According to DFT-HSE06, Sr<sub>2</sub>La<sub>2</sub>N<sub>3</sub>H (#166) has a formation energy per atom of -0.98 eV/atom.
At the DFT-r2SCAN level, BaTaNF<sub>4</sub> (#75) shows a formation energy per atom of -3.17 eV/atom.